Computed values

Task: estimate the ωB97M-V//ωB97X-D3(BJ) result for the gas-phase ligand exchange Co(Me-amd)2 + Al(CH3)3 → Co(Me-amd)(CH3) + Al(Me-amd)(CH3)2 (Me-amd: N,N'-dimethylacetamidinate) (remark: not checked against measurements).
Answer: reaction enthalpy at 298 K -31.7 kJ/mol, Gibbs energy of reaction at 100 °C and 1 bar -36.6 kJ/mol, Gibbs energy of reaction at 200 °C and 1 bar -38.3 kJ/mol, Gibbs energy of reaction at 300 °C and 1 bar -40.2 kJ/mol and Gibbs energy of reaction at 400 °C and 1 bar -42.0 kJ/mol

Q: What does DFT (r2SCAN) give for N on O's site next to a vacancy of O in beta-Ga2O3 (C2/m) (on the O site with 4 Ga neighbours at a mean 2.01 Å and the O site with 4 Ga neighbours at a mean 2.01 Å, net spin 1 μB at charge +2 and 0 μB at charge +1, in a metastable form at charge +2)?
A: The mass-weighted displacement ΔQ between the charge states (+2/+1) is 2.95 amu^½ Å and the largest displacement of an atom between the charge states (+2/+1) is 0.28 Å.

Task: estimate the RPBE result for interstitial O at the Σ5 (310)[001] symmetric tilt grain boundary in θ-CuAl2 (segregant areal density 1.1 nm^-2) (remark: not checked against measurements; may include another fault beside the boundary).
Answer: segregation energy from the same sort of site in bulk CuAl2 (negative if bound) (most stable site) -0.17 eV

Task: estimate the r2SCAN on r2SCAN+rVV10 geometries result for a C atom (in C2H4; bonded to 2 H and C, and to Si of the surface; one of 2 alike) of reacted C2H4 (inserted into a surface Si-Si bond) on Si(100)-(2×1), with one NH2 and one H on each dimer, and every NH2 on the same side of the row (coverage 0.85 per nm²) (remark: other products may be lower).
Answer: Bader charge of C (ground state) -0.69 e, Bader charge of C (with the core hole, counting its charge) -1.32 e, adsorbate's gain of Bader electrons with the core hole (which overstates the charge transfer) 0.38 and range of the initial-state C 1s shifts over the like atoms (highest less lowest) 0.07 eV

Q: What does DD-RSH-CAM give for Ti on Zn's site in Zn4SeS3 (P-43m) (an ordered alloy) (remark: this method missed its lab check on levels)?
A: The emission width at 300 K (hole capture at charge 0) is 0.35 eV.

Task: estimate the harmonic transition-state theory on rev-vdW-DF2 result for the reaction CH3CH2OH* → CH2CH2OH* + H* on Ir(111) precovered with 1.9 (Cp) per nm² (1.61 nm² cell) (remark: this method missed its lab check on clean surfaces' barriers; the layer has a lower arrangement that the search missed; any barrier to entering the layer is left out).
Answer: log10 of the reaction probability per collision from the gas (300 °C, if the layer doesn't block it) -5.3

Q: What does HSE06 on r2SCAN geometries give for a Zn atom (bonded to 4 O; 3.56 Å from the defect) at an O vacancy with one H 3.4 Å away (charge -1; as H on metal; the missing O was bonded to 1 Ga and 2 Zn; the metals nearest to the vacant site are Zn at 1.6 Å, Zn at 1.7 Å, Zn at 2.1 Å, Zn at 2.2 Å and Zn at 3.3 Å) in amorphous In-Ga-Zn oxide (In:Ga:Zn = 1:1:4) (remark: such values missed their lab check; a learned potential made the glass; it may ionize in a larger cell; metals trap two of the electrons, and in HSE06 such forms are almost never as stable as charge +1; includes a lasting rearrangement of the glass)?
A: The quadrupole coupling C_Q of ⁶⁷Zn is 14.3 MHz.

Q: What does r2SCAN+rVV10 give for Zn_6/ML-MoSe2 (ML = monolayer) (lowest-energy structure found, unreacted with the surface) (remark: this method missed its lab check; a larger cell may hold a lower, longer shape)?
A: The binding energy per atom against isolated adatoms (positive if bound) is 0.42 eV, the energy to detach one atom as an isolated adatom is 0.77 eV, the energy per atom relative to the bulk metal is 1.07 eV, the binding energy per atom against free atoms (positive if bound) is 0.62 eV, the energy to split into adsorbed clusters of 4 and 2 atoms is 1.02 eV and the energy to split into adsorbed clusters of 3 and 3 atoms is 0.90 eV.

Q: What does rev-vdW-DF2//r2SCAN+rVV10 give for RuCp2 adsorbed on Ge(100)-(2×1), with one SH and one H on each dimer, and every SH on the same side of the row (coverage 0.78 per nm², intact) (remark: not checked against measurements)?
A: The adsorption energy (negative if bound) is -0.62 eV.

Task: estimate the HSE06 on r2SCAN geometries result for a Ga atom (bonded to 4 O; 2.84 Å from the defect) at interstitial H (charge +1; as a hydroxyl; nearest metals Ga at 2.5 Å, In at 2.5 Å, Ga at 2.8 Å, Zn at 2.9 Å and In at 2.9 Å) in amorphous multicomponent oxide with In, Ga and Zn cations in a mole ratio of 2:1:3 (remark: such values missed their lab check; a learned potential made the glass).
Answer: quadrupole coupling C_Q of ⁷¹Ga -12.2 MHz

Q: What does DD-r2SCAN give for a nearest-neighbor Sr_{Hf}–V_{O} pair in monoclinic hafnium dioxide (#14) (O site type: 3 × Hf at mean 2.08 Å, spin polarization 0 μB at q = +2 and 1 μB at q = +1, metastable minimum used for q = +1) (remark: one charge is never the lowest (negative U); such values missed their lab check)?
A: The vertical emission energy if radiative (electron capture at charge +2) is 0.97 eV and the vertical photoionization energy (electron release from charge +1) is 3.67 eV.

Task: estimate the HISS result for N on O's site in rhombohedral LaAlO3 (R-3c) (net spin 1 μB at charge 0 and 0 μB at charge -1) (remark: such values missed their lab check).
Answer: vertical emission energy if radiative (electron capture at charge 0) 2.39 eV, vertical photoionization energy (electron release from charge -1) 4.67 eV, vertical emission energy if radiative (hole capture at charge -1) 1.49 eV and vertical photoionization energy (hole release from charge 0) 3.77 eV